Task: estimate the r2SCAN meta-GGA result for Al6 Mg1 O16 Sc4 in C2/m, no. 12.
Answer: shear elastic modulus 82 GPa and elastic modulus 209 GPa

Q: What does r2SCAN meta-GGA give for Hf2TiSi4SbSe in Amm2?
A: The shear elastic modulus is 90 GPa and the elastic modulus is 216 GPa.

Q: What does r2SCAN meta-GGA give for Ba1 La1 Pt2 Si6 in P4mm, no. 99?
A: The shear elastic modulus is 63 GPa and the elastic modulus is 159 GPa.

Q: What does r2SCAN+rVV10 give for Ag3Hg2Al3Te8 in P-4?
A: The shear elastic modulus is 16 GPa and the elastic modulus is 42 GPa.

Task: estimate the r2SCAN meta-GGA result for As1 Co16 Si15 in R3, no. 146.
Answer: shear elastic modulus 126 GPa and elastic modulus 322 GPa

Task: estimate the r2SCAN meta-GGA result for Al1 Ga1 Ge1 Nb1 in I-4m2, no. 119.
Answer: shear elastic modulus 57.2 GPa and elastic modulus 150 GPa

Task: estimate the DFT-LDA result for B1 Re2 in Fddd, no. 70.
Answer: shear elastic modulus 142 GPa and elastic modulus 383 GPa

Task: estimate the r2SCAN+rVV10 result for Tm2OS2 in P21/c.
Answer: shear elastic modulus 52 GPa and elastic modulus 135 GPa

Q: What does r2SCAN+U give for Al1 Cu1 Mn2 O6 in Ibca, no. 73?
A: The shear elastic modulus is 89 GPa and the elastic modulus is 233 GPa.

Task: estimate the r2SCAN+rVV10 result for Be2 Cd1 S3 in Cmc2_1, no. 36.
Answer: shear elastic modulus 43 GPa and elastic modulus 110 GPa

Q: What does r2SCAN+rVV10 give for AgBiS2 in P3121?
A: The shear elastic modulus is 19 GPa and the elastic modulus is 48 GPa.

Q: What does r2SCAN meta-GGA give for Ba1 Sb2 Te4 Y5 in P4/mmm, no. 123?
A: The shear elastic modulus is 32 GPa and the elastic modulus is 80 GPa.